According to detailed balance with unit sticking on rev-vdW-DF2, CH3CH(CH3)NC(CH3)NC(CH3)CH3 adsorbed on the Al-terminated NiAl(100) surface (remark: this method missed its lab check on binding energies) has a log10 of the desorption rate constant in s⁻¹ at 200 °C of -16.9, a log10 of the desorption rate constant in s⁻¹ at 300 °C of -10.5 and a log10 of the desorption rate constant in s⁻¹ at 400 °C of -5.9.